## a Si vacancy near the interface of SiO2 on the polar faces of 4H-SiC, 0.7 Å into the 4H-SiC from interface 1, the Si face, (0001), of 4H-SiC against SiO2, at a site bonded to 3 C + 1 O
HSE06 results
remark: one site in one model; shallow levels aren't counted; the defect moves or rebonds away from this site; includes a wider rearrangement of the stack
stable charge with the Fermi level at the VBM of 4H-SiC: 2 e
stable charge with the Fermi level at the CBM of 4H-SiC: -3 e

## an O vacancy near the interface of Al2O3 on 4H-SiC(0001), 4.8 Å into the amorphous Al2O3 from interface 1, the Si face, (0001), of 4H-SiC against Al2O3, at a site bonded to 4 Al
r²SCAN results
remark: one site in one model; shallow levels aren't counted; a lower structure may be missing
stable charge with the Fermi level at the VBM of 4H-SiC: 2 e
stable charge with the Fermi level at the CBM of 4H-SiC: 0.00 e